First-principles data

* α-quartz SiO2(0001), fully dehydroxylated, Si–O–Si bridged, etch step (*O)3SiF + HF(g) + NH3(g) → (*O)2SiF2 + *OH + NH3(g) (HF breaking the Si-O back bond, with NH3 as the proton's relay; once the site has reacted with 1 HF), cell area 1.44 nm²: RPBE//r2SCAN+rVV10 (remark: r2SCAN+rVV10 missed its lab check on barriers) barrier height ΔE‡ above the adsorbed pre-reaction complex 0.50 eV, transition state energy E_TS referenced to the free reactants 0.05 eV, E_a,rev (from adsorbed products) 0.17 eV, overall energy barrier (largest increase from any state to a subsequent one, including desorption) 0.50 eV
* otherwise H-covered Ge(001)-2×1, reaction PH2* + H* → PH* + H2(g) (elimination from an adsorbed fragment; the group's H leaves with the other site's H) at the two atoms of one dimer (Ge-PH2 and Ge-H), 2.56 nm² cell: rev-vdW-DF2//r2SCAN+rVV10 (remark: not checked against measurements; its electronic state is in doubt) reaction barrier 1.77 eV, overall energy barrier including desorption (largest rise from any state to a later one) 1.88 eV
* otherwise H-covered Si(110), reaction SnH3* + H* → SnH2* + H2(g) (elimination from an adsorbed fragment; the group's H leaves with the other site's H) at two bonded surface atoms (Si-SnH3 and Si-H), 1.25 nm² cell: r2SCAN+rVV10 (remark: not checked against measurements) energy barrier 1.94 eV
* amorphous Si3N4 surface terminated with 4.3 NH2 and 4.3 NH per nm², etch step (*N)SiF3 + HF(g) + NH3(g) → *NH + NH3(g) + SiF4(g) (HF breaking the last Si-N back bond, with NH3 as the proton's relay; once the site has reacted with 2 HF), Si center with bond distances of 1.57, 1.58 and 1.59 Å to F and 1.68 Å to N before reaction, 1.68 Å bond cleaved, 1.16 nm² simulation cell: RPBE//r2SCAN+rVV10 (remark: r2SCAN+rVV10 missed its lab check on barriers; a higher saddle may lie on the way; a lower path may exist; its edge-sharing tetrahedra may be unusually reactive; one patch of a glass that a learned potential made; one site of one small amorphous model; the reference surface relaxed to a lower form; the surface is metastable, as it has a lower form) barrier height ΔE‡ above the adsorbed pre-reaction complex 2.87 eV, transition state energy E_TS referenced to the free reactants 2.04 eV, E_a,rev (from adsorbed products) 3.62 eV